Q: What does WC give for orthorhombic BaCoOS (Cmcm) ((100) plane strained biaxially by +2%, remaining dimensions unchanged)?
A: The net magnetization is 0.7 μB per atom.